Computed values

amorphous SiO2 with an orthorhombic Hf0.5Zr0.5O2(100) overlayer, O atom (bonded to 1 Si at 1.64 Å, 1 Zr at 2.18 Å and 1 Hf at 2.27 Å; 2.9 Å from the defect's centre; 0.1 Å into the orthorhombic Hf0.5Zr0.5O2 from the interface) at an O vacancy with added Cl (charge -1; 0.1 Å into the amorphous SiO2 from the interface) in a stack by HSE06 ΔSCF (remark: atoms' shifts narrowly missed their lab check; one small model of the interface; the alloy is an ordered stand-in; includes a wider rearrangement of the stack; atoms move off their sites) -> ΔEB(O 1s) relative to the same atom in the defect-free system -2.20 eV
ZrC in Fm-3m, Cr migration by the interstitial mechanism by r²SCAN (remark: not checked against measurements) -> migration barrier in all three dimensions 1.48 eV, formation energy of the highest transition state for Cr migration, referenced to bulk Cr 7.60 eV
lone Nb ad-atom on Cu(100) by r²SCAN+rVV10 (remark: this method missed its lab check on barriers) -> Ea for hopping along the fast-diffusion direction 0.512 eV, E_exch, barrier for swapping with a top-layer atom 0.780 eV
a shorted capacitor of wurtzite Ga0.67Sc0.33N (0001) between V-ended VN(111) electrodes, 8 cation planes thick, ordered alloy with zigzag chains of the rarer cation, rock-salt VN strained to fit the film, single domain by r²SCAN+rVV10 (remark: not checked against measurements; an interface reacted) -> polarisation along the film normal at mid-thickness as a proportion of its bulk value 102 %
HCOOH on Cp-precovered Ir(211) (1.6 Cp/nm²), 1.82 nm² surface supercell by rev-vdW-DF2 (remark: this method missed its lab check on clean surfaces) -> energy of adsorption (negative = exothermic) -1.06 eV
alpha-quartz SiO2 in P3221, no. 154, pair made of Hf replacing Si and Hf replacing Si, charge +1, spin 1/2, about C1 symmetry, nucleus: Hf with 6 O at 1.90 to 2.84 Å, part of the defect, 2.14 Å from the atom with the most spin by HSE06 (remark: the isotropic part lacks core polarization) -> ¹⁷⁷Hf Fermi contact hyperfine interaction -29.5 MHz, dipolar ¹⁷⁷Hf hyperfine coupling constant T (A∥ = a_iso + 2T) -0.36 MHz
c-In2O3, pair made of an O self-interstitial and Ti replacing In, charge -1, C1 symmetry, local vibrational mode: the 2nd highest of 4, mostly of atoms other than the defect's O by r²SCAN -> mode kinetic energy fraction on O at 2.44 Å from the defect's O 0.42, mode kinetic energy fraction on O at 2.48 Å from the defect's O 0.25, KE(defect O)/KE(mode) 0.07, fractional contribution to the mode kinetic energy from an O atom in the neighbourhood of the defect 0.04, mode kinetic energy fraction on O at 2.38 Å from the defect's O 0.04, kinetic energy fraction of the mode localized on a Ti neighbor at 1.79 Å from the defect O 0.03
Ti2AlN in P63/mmc, no. 194, Zn replacing Ti by optB86b-vdW on r²SCAN geometries (remark: not checked against measurements) -> dissolution energy of Zn with elemental bulk Zn and Ti as reference states 2.95 eV
gas-phase protolysis Ti(N(CH3)2)2Cl2 + HCOOH → Ti(N(CH3)2)2(HCOO)Cl + HCl by PW6B95-D3(BJ)//ωB97X-D3(BJ) (remark: the same calculation in ωB97M-V missed its lab check on transition metals' reaction enthalpies) -> enthalpy change from reactants to products at 298 K 13.5 kJ mol⁻¹
*HCOOH → *HCOO + *H on C2H5*-precovered Ru(0001), 4.9 C2H5* nm⁻², 1.02 nm² surface supercell by optB88-vdW//rev-vdW-DF2 (remark: the same calculation in rev-vdW-DF2 missed its lab check on clean surfaces' barriers; the layer has a lower arrangement that the search missed; the search may have missed a lower arrangement of the layer) -> activation barrier relative to the adsorbed reactant 0.27 eV, reverse activation barrier from the separately adsorbed products 1.57 eV, TS energy shift, covered minus clean surface, gas-referenced 0.07 eV
adsorbate-free W (110) facet, surface W atom (bonded to 10 W, and to P of the adsorbate; 0.1 Å above the adsorbate-free surface's top heavy atom) beside intact adsorbed PH3, coverage 0.88 × 10¹⁴ cm⁻² by PBEsol ΔSCF on r²SCAN+rVV10 geometries (remark: its lab check passed, but had no case like this; at best metastable, as a reacted form is lower) -> W 4f7/2 binding energy (referenced to the Fermi level, calibrated to one measured line) 31.02 eV, W 4f7/2 CLS relative to the substrate component -0.37 eV
Si0.5Ge0.5(100), with OH on each dimer's Si and H on its Ge, on alternate sides of the row, O atom (bonded to Ru; one of 2 alike) of intact adsorbed RuO4, coverage 0.82 per nm² by r²SCAN on r²SCAN+rVV10 geometries (remark: one random arrangement of the alloy; at best metastable, as a reacted form is lower; a bond of the surface opens) -> initial-state Bader charge of O (no core hole) -0.62 e
otherwise H-terminated Ge(110), reaction F* + H* → HF(g) (recombinative desorption) at two bonded surface atoms (Ge-F and Sn-H), surface cell area 1.36 nm² by r²SCAN+rVV10 (remark: this method missed its lab check on barriers) -> activation energy 1.95 eV, reverse activation energy from the adsorbed products 0.91 eV
reaction MoI4* + H* → MoI3* + HI* on Si-terminated tetragonal MoSi2(112) precovered with 7.3 H per nm², 1.24 nm² surface supercell by optB88-vdW//rev-vdW-DF2 (remark: the same calculation in rev-vdW-DF2 missed its lab check on clean surfaces' barriers; the surface itself rearranges; the layer rearranges into a higher form than its reference, and a lower one may exist; the clean surface was searched harder than the layer; only an estimate, as no saddle converged) -> TS energy shift, covered minus clean surface, gas-referenced 1.92 eV
the gas-phase abstraction CrO2Cl2 + SiH3 → CrO2Cl + SiH3Cl by ωB97X-D3(BJ) -> length of the first reactant's chromium–chlorine bond undergoing reaction 2.11 Å, MBO of the reacting Cr–Cl bond in reactant 1 1.05, Cr Hirshfeld charge (first reactant) 0.70 e
cubic Y2O3, interstitial B by r²SCAN (remark: the spin is unsure; a lower state may be missing) -> number of unpaired spins in charge state -2 1, number of unpaired spins in charge state -3 0.0
the reaction CH3C(O)2CHC(CH)O* → CH3C(O)2CHC(C)O* + H* on Rh(100) by harmonic transition-state theory on optB88-vdW//rev-vdW-DF2 (remark: the same calculation in rev-vdW-DF2 missed its lab check on barriers) -> base-10 logarithm of the forward reaction rate constant in s⁻¹ at 200 °C 6.3, base-10 logarithm of the forward reaction rate constant in s⁻¹ at 300 °C 7.6, base-10 logarithm of the forward reaction rate constant in s⁻¹ at 400 °C 8.5, log10 of the reverse rate constant in s⁻¹ at 300 °C, per site at unit coverages 6.1
Si3H8* → SiH3SiH2* + SiH3* on the (111) face of NiSi, Ni/Si-terminated, with 6.9 Cl nm⁻² preadsorbed, 1.16 nm² surface supercell by harmonic transition-state theory on optB88-vdW//rev-vdW-DF2 (remark: the same calculation in rev-vdW-DF2 missed its lab check on clean surfaces' barriers; an adsorbed state may be short-lived) -> base-10 logarithm of the forward reaction rate constant in s⁻¹ at 200 °C -11.4, base-10 logarithm of the forward reaction rate constant in s⁻¹ at 300 °C -7.4, base-10 logarithm of the forward reaction rate constant in s⁻¹ at 400 °C -4.6
amorphous In-Ga-Zn-O (In:Ga:Zn = 1:3:6), O atom (bonded to 1 Ga and 2 Zn at 1.83 to 1.93 Å), quenched, defect-free, sample ID 8 by r²SCAN (remark: such values missed their lab check; a learned potential made the glass) -> ¹⁷O quadrupolar coupling constant C_Q 4.21 MHz, electric-field-gradient (EFG) asymmetry η 0.66
wurtzite GaN, Cr replacing Ga, charge -1, spin 2, about C3v symmetry, nucleus: Ga with 4 N at 1.89 to 1.96 Å, 3.2 Å from the atom with the most spin, mean of 6 alike by HSE06 (remark: the isotropic part lacks core polarization) -> ⁶⁹Ga isotropic hyperfine coupling 14.3 MHz, ⁶⁹Ga anisotropic hyperfine parameter b (A∥ = a + 2b) -0.67 MHz
monoclinic HfO2 in P21/c, Mg on Hf's site next to W on Hf's site, charge -1, spin 1/2, about C1 symmetry, nucleus: O with 1 W at 1.96 Å, 1 Hf at 2.03 Å and 1 Mg at 2.04 Å, 1.96 Å from the atom with the most spin by r²SCAN on HSE06 geometries (remark: in a test radical the isotropic part was over 25% off the all-electron value) -> isotropic ¹⁷O hyperfine constant A_iso -3.96 MHz, ¹⁷O dipolar hyperfine coupling T (A∥ = a_iso + 2T) -5.55 MHz
cubic rocksalt (B1) ZnO with 16.7% manganese substitution on the cation sublattice, cell and ions relaxed to zero stress, single Zn40Mn8O48 SQS cell by r²SCAN+rVV10 -> unit-cell volume per cation site 19.64 Å³, net spin magnetization per simulation cell (FM initial moments) 40 μ_B
amorphous In-Ga-Zn-O (In:Ga:Zn = 1:4:1), O atom (of a hydroxyl; neighbours Ga at 1.93 Å (which has 4 O), In at 2.21 Å (5 O); H at 0.974 Å; 0.97 Å from the defect) at interstitial H (charge +1; as a hydroxyl; nearest metals Ga at 2.4 Å, Ga at 2.6 Å, In at 2.6 Å, Zn at 2.8 Å and In at 3.3 Å) by HSE06 on r²SCAN geometries (remark: such values missed their lab check; a learned potential made the glass; includes a lasting rearrangement of the glass) -> ¹⁷O quadrupolar coupling constant C_Q 7.50 MHz, electric-field-gradient (EFG) asymmetry η 0.60
AuSn in P63/mmc, no. 194, NiAs structure, sheared on the (10-10) plane in the [-12-10] direction, all other stresses zero by r²SCAN -> minimum phonon frequency over q-points commensurate with a small supercell at a shear strain of 21% (excluding acoustic modes at Γ, imaginary given as negative) 0.82 THz, minimum phonon frequency over q-points commensurate with a small supercell at a shear strain of 28% (excluding acoustic modes at Γ, imaginary given as negative) 0.38 THz
amorphous Ga-Zn oxide (Ga:Zn = 2:1), O atom (bonded to 3 Ga and 1 Zn; 2.62 Å from the defect) at interstitial H (charge -1; as H on metal; nearest metals Ga at 1.6 Å, Ga at 2.5 Å, Ga at 2.9 Å, Ga at 3.0 Å and Ga at 3.2 Å) by r²SCAN (remark: not checked against measurements; a learned potential made the glass; usually not the lowest form at this charge; without the cell's charged background, about 0.2 eV higher per unit of positive charge; with the core hole its sign may differ) -> initial-state contribution to the O 1s binding energy shift from the average over O atoms in the defect-free film 0.74 eV, initial-state ΔBE(O 1s) vs. the same atom without the defect -0.46 eV
single Co adatom on bare rutile TiO2(110) by transition-state theory on rev-vdW-DF2 with r²SCAN+rVV10's prefactor (remark: the same calculation in r2SCAN+rVV10 missed its lab check on barriers; the adatom is metastable, as it's lower once it enters or rearranges the surface; depends on the slab's thickness) -> site-to-site jump frequency per path along the easiest direction at 25 °C 530 s⁻¹, site-to-site jump frequency per path along the easiest direction at 100 °C 52000 s⁻¹, site-to-site jump frequency per path along the easiest direction at 250 °C 9.5e+06 s⁻¹, site-to-site jump frequency per path along the easiest direction at 400 °C 1.7e+08 s⁻¹
substitutional NH3 on the Se site in a freestanding 2H-WSe2 monolayer by HSE06 (remark: the same atoms are lower as another defect; not checked against measurements) -> formation energy when neutral (from N2 gas, H2 gas and solid Se) 2.04 eV
amorphous In-Ga-Zn-O (In:Ga:Zn = 3:1:1), In atom (bonded to 6 O; 2.49 Å from the defect) at interstitial H (charge -1; as a hydroxyl; nearest metals Zn at 2.3 Å, In at 2.4 Å, In at 2.5 Å, In at 3.0 Å and In at 3.2 Å) by LAK on r²SCAN geometries (remark: such values missed their lab check, which had only other elements; a learned potential made the glass; it may ionize in a larger cell; metals trap two of the electrons, and in HSE06 such forms are almost never as stable as charge +1) -> C_Q (e²qQ/h) of ¹¹⁵In -166 MHz
amorphous Ta2O5 with 4.7 OH groups per square nanometer, reaction O-Zr(NEtMe)3* + H2O → O-Zr(NEtMe)2(OH)* + HNEtMe (co-reactant's ligand exchange; following O-H* + Zr(NEtMe)4 → O-Zr(NEtMe)3* + HNEtMe; the grafted Zr is bonded to one O and one OH of the surface), surface cell area 1.27 nm² by ωB97M-V//r²SCAN+rVV10 (remark: not checked against measurements; one patch of a glass that a learned potential made) -> precursor-state adsorption energy before reaction (negative = bound) -0.72 eV, energy of reaction from isolated reactants to isolated products, at the best site identified -0.83 eV
Nb4N3 in I4/mmm, no. 139, V_Nb–B complex, energetically preferred Nb site, 5 Nb in the coordination shell of B by RPBE on rescaled r²SCAN geometries (remark: not checked against measurements; a site further from the vacancy may bind it more) -> binding energy of interstitial boron to the vacancy excluding ZPE (positive for attraction) -0.07 eV, B–vacancy binding energy (relative to interstitial B, positive for attraction, with r2SCAN ZPE correction) -0.05 eV
β-Si3N4(0001) with NH2 and NH coverages of 6.0 and 6.0 nm⁻², etch step (*N)ZrF3 + HCl(g) → *NH + ZrClF3(g) (HCl breaking the last Zr-N back bond; once the site has reacted with 2 HF; Zr in place of the reacting Si atom; the site also has a dative bond to *NH2), 1.50 nm² supercell by r²SCAN+rVV10 -> pre-reaction highest occupied energy level of the slab with respect to vacuum -5.08 eV, energy of the lowest unoccupied state of the initial slab, referenced to vacuum -1.20 eV, highest occupied energy level of the slab relative to vacuum after the reaction step and removal of any gaseous product -4.28 eV, E_LUMO of the reacted slab (E_vac = 0, any gas product removed) -0.55 eV
MoP in P-6m2, no. 187, free-standing (11-20) nanofilm (thickness 0.65 nm), slab of 4 atomic layers, ordered Cl adlayer (5.6 atoms/nm²) on the top surface, 300 K, transport along [1-100] by RPBE on rescaled r²SCAN geometries (remark: not checked against measurements; functionals differ widely on its moments; the adsorbed atoms are so close that they probably repel and overlap) -> ballistic conductance divided by width (Gb/W) 3.39 G₀/nm, ballistic Landauer conductance per cross-sectional area G/A 0.403 ×10¹⁵ S/m², conductance per unit cross section relative to bulk in the ballistic limit 0.676, electrical conductivity normalized to the bulk value for the same constant relaxation time 0.236, fraction of the ballistic conductance carried by the more conductive spin channel 52 %, ballistic conductance normalised by that of the bare film for the same transport direction 1.11